RuPt4NiSi4 (space group Amm2), uniaxial strain ∥ [100]: -0.5%
functional: N12
average DOS within approximately ±0.2 eV of the Fermi level: 0.475 states/eV per atom

Mo3Te2S2 (space group C2/m)
functional: N12
average DOS within approximately ±0.2 eV of the Fermi level: 0.711 states/eV per atom

UNiP2 (space group P4/nmm), +0.5% biaxial strain in the (001) plane
functional: LDA
average DOS within approximately ±0.2 eV of the Fermi level: 1.356 states/eV per atom
degree of spin polarisation around E_F: 62.31 %
maximum site-projected spin moment: 0.911 μB

FeSc2Si2 (space group Immm)
functional: PBEsol
average DOS within approximately ±0.2 eV of the Fermi level: 0.682 states/eV per atom
shear modulus (VRH average): 87.49 GPa
VRH-averaged elastic modulus E: 216.0 GPa
Voigt-Reuss-Hill Poisson ratio ν_VRH: 0.234
longitudinal sound speed in the polycrystalline material: 7.663 km s⁻¹
transverse elastic wave velocity in the polycrystal: 4.513 km s⁻¹

TlRhCrO6 (space group P312)
functional: rSCAN
remark: doubtful: the run may have ended in a false, metastable or unconverged electronic or spin state
average DOS within approximately ±0.2 eV of the Fermi level: 0.608 states/eV per atom
maximum site-projected spin moment: 0.277 μB

MoCo5Si4 (space group P4/mmm)
functional: r2SCAN
average DOS within approximately ±0.2 eV of the Fermi level: 0.297 states/eV per atom
degree of spin polarisation around E_F: 47.05 %
maximum site-projected spin moment: 0.904 μB

Pd2Co3Pt2Ni (space group I-4m2)
functional: HSE12
average DOS within approximately ±0.2 eV of the Fermi level: 0.312 states/eV per atom
degree of spin polarisation around E_F: -40.03 %
maximum site-projected spin moment: 2.496 μB

Au4Ag2Cd3 (space group C2/m)
functional: PBEsol+D3(BJ)
average DOS within approximately ±0.2 eV of the Fermi level: 0.320 states/eV per atom

SiMnSe4 (space group C2/m), under biaxial strain of +1% in the (100) plane
functional: HSE06
average DOS within approximately ±0.2 eV of the Fermi level: 0.112 states/eV per atom
degree of spin polarisation around E_F: 61.98 %
maximum site-projected spin moment: 3.754 μB

Sn2Zn2SeTe3 (space group Cmmm)
functional: PBEsol
average DOS within approximately ±0.2 eV of the Fermi level: 0.275 states/eV per atom

CaRhCoP2 (space group I-4m2), -0.75% biaxial strain in the (100) plane
functional: PBEsol
average DOS within approximately ±0.2 eV of the Fermi level: 0.629 states/eV per atom
degree of spin polarisation around E_F: 9.83 %
maximum site-projected spin moment: 0.419 μB
ΔE vs. the undeformed cell: 1.496 meV atom⁻¹
average in-plane stress (tensile positive): -2.107 GPa

Sn4CdTe5 (space group I4)
functional: PBEsol
average DOS within approximately ±0.2 eV of the Fermi level: 0.129 states/eV per atom

AuAg2Sn2 (space group Pmma)
functional: WC
average DOS within approximately ±0.2 eV of the Fermi level: 0.326 states/eV per atom

Bi4As3Se (space group Pm)
functional: PBEsol
average DOS within approximately ±0.2 eV of the Fermi level: 0.395 states/eV per atom
shear modulus (VRH average): 15.06 GPa
VRH-averaged elastic modulus E: 41.15 GPa
Voigt-Reuss-Hill Poisson ratio ν_VRH: 0.366
longitudinal sound speed in the polycrystalline material: 2.856 km s⁻¹
transverse elastic wave velocity in the polycrystal: 1.312 km s⁻¹

Al3GeN (space group Pm-3m), at 12 GPa
functional: r2SCAN
average DOS within approximately ±0.2 eV of the Fermi level: 0.273 states/eV per atom

W2VS3Se3 (space group Cm), under biaxial strain of -3% in the (100) plane
functional: mBEEF
average DOS within approximately ±0.2 eV of the Fermi level: 0.389 states/eV per atom

LuCu2Si (space group Cmcm), under biaxial strain of +2% in the (100) plane
functional: TM
average DOS within approximately ±0.2 eV of the Fermi level: 0.390 states/eV per atom

ZnGe3C2 (space group P3m1)
functional: PBEsol
remark: doubtful
average DOS within approximately ±0.2 eV of the Fermi level: 0.341 states/eV per atom

Pt3AgIn2 (space group P4/mmm)
functional: optB88-vdW
average DOS within approximately ±0.2 eV of the Fermi level: 0.411 states/eV per atom

La2Au3Al4Ge (space group P-4m2), -3% uniaxial strain along [100]
functional: vdW-DF-cx
average DOS within approximately ±0.2 eV of the Fermi level: 0.387 states/eV per atom

PdPtNi6 (space group P-6m2), ferromagnetic (0001) sheets with alternating magnetization
functional: PBEsol+SOC
average DOS within approximately ±0.2 eV of the Fermi level: 2.854 states/eV per atom
maximum site-projected spin moment: 0.101 μB
max. abs. orbital moment on a single atom: 0.009 μB
ΔE relative to the ferromagnetic (FM) start: 43.89 meV per Ni atom

TaNb2N3 (space group Immm), pressurized to 3 GPa
functional: SCAN
average DOS within approximately ±0.2 eV of the Fermi level: 0.437 states/eV per atom

Hf2GaC (space group R3m), at 2 GPa
functional: AM05
remark: doubtful: the average over energy may be far from the value at the Fermi level itself, and can even change the other way
average DOS within approximately ±0.2 eV of the Fermi level: 0.277 states/eV per atom

CoRuAl6 (space group R3m)
functional: r2SCAN
average DOS within approximately ±0.2 eV of the Fermi level: 0.471 states/eV per atom
degree of spin polarisation around E_F: -24.92 %
maximum site-projected spin moment: 1.672 μB

TaPt5 (space group C2/m)
functional: BLYP
average DOS within approximately ±0.2 eV of the Fermi level: 0.718 states/eV per atom

Co2AgNi (space group P4/mmm)
functional: SOGGA11
average DOS within approximately ±0.2 eV of the Fermi level: 1.643 states/eV per atom
degree of spin polarisation around E_F: -79.61 %
maximum site-projected spin moment: 1.786 μB
magnetocrystalline anisotropy energy (positive for an easy axis): 0.125 meV atom⁻¹
magnetocrystalline anisotropy constant K (K > 0 for an easy axis): 1.512 MJ/m³
orbital moment of the most magnetic element: 0.127 μB

EuZnIn (space group Imm2), under biaxial strain of -0.8% in the (001) plane
functional: PBEsol
remark: doubtful
average DOS within approximately ±0.2 eV of the Fermi level: 1.710 states/eV per atom

Nb5Pb (space group Cmmm), under biaxial strain of -0.5% in the (010) plane
functional: r2SCAN
average DOS within approximately ±0.2 eV of the Fermi level: 0.778 states/eV per atom
ΔE vs. the undeformed cell: 0.726 meV atom⁻¹
average in-plane stress (tensile positive): -1.271 GPa

PtNi9 (space group P-6m2), spin polarisation off
functional: BEEF-vdW
remark: doubtful: the average over energy may be far from the value at the Fermi level itself, and can even change the other way
average DOS within approximately ±0.2 eV of the Fermi level: 3.404 states/eV per atom

Pt (space group R-3m), +2% biaxial strain in the (0001) plane
functional: TM
average DOS within approximately ±0.2 eV of the Fermi level: 1.944 states/eV per atom
mean Fermi speed: 3.102 10⁵ m/s
average in-plane stress (tensile positive): 6.104 GPa

CrV2MoN4 (space group P-3m1)
functional: r2SCAN
average DOS within approximately ±0.2 eV of the Fermi level: 0.355 states/eV per atom

WNb2MoAs4 (space group Pmm2)
functional: SCAN
average DOS within approximately ±0.2 eV of the Fermi level: 0.446 states/eV per atom